Within ωB97M-V//r2SCAN+rVV10, the reaction OH* + OctSH → C8H17S* + H2O (OctSH = 1-octanethiol) on amorphous HfO2 with 6.7 OH per nm² (2.39 nm² cell) (remark: r2SCAN+rVV10 missed its lab check on barriers; a lower path may exist; one patch of a glass that a learned potential made) is found to have an activation barrier (from the adsorbed state) of 0.72 eV and a transition-state energy (relative to the separated reactants) of -0.93 eV. The reaction Mo(MeCp)(CO)2(NO) → O* + C8H7MoNO2* (Mo(MeCp)(CO)2(NO) = dicarbonyl(methylcyclopentadienyl)(nitrosyl)molybdenum) at a full inhibitor layer of aniline (bound by aniline → C6H6N* + ½ H2; 4.5 per nm²), less one molecule per cell, on TiN(100) (clean surface) (1.78 nm² cell, gas at 10 Pa) was studied in transition-state theory on rev-vdW-DF2//r2SCAN+rVV10 (remark: not checked against measurements; from a constrained structure, not a true saddle; the top may be a constrained point on the way into the layer; with estimated vibrations), where its log10 of the reaction probability per collision (250 °C) equals -7.5. The reaction O-H* + Cu(hfac)2 → O-Cu(hfac)* + Hhfac (Cu(hfac)2 = bis(hexafluoroacetylacetonato)copper) on model SiOCH: methylated a-SiO$_2$, 2.8 Si-CH$_3$ nm⁻², 1.4 OH nm⁻² (2.90 nm² cell) was studied in HSE06-D3(BJ)//r2SCAN+rVV10 (remark: not checked against measurements; one patch of a glass that a learned potential made; the slab may have a lower form), where its reaction energy (from the separated reactants to the separated products) equals 0.37 eV.